compound, case, method, remark, zinc-67 quadrupolar coupling C_Q [MHz]
non-crystalline In–Ga–Zn oxide with [In]:[Ga]:[Zn] = 2:1:3, "Zn atom (bonded to 3 O; to 4 O without the defect; 1.88 Å from the defect) at an O vacancy (charge 0; the missing O was bonded to 2 In, 1 Ga and 1 Zn; nearest metals In at 1.7 Å, Zn at 1.9 Å, Ga at 2.1 Å, In at 2.7 Å and Zn at 3.7 Å)", HSE06 on r²SCAN geometries, such values missed their lab check; a learned potential made the glass, 21.1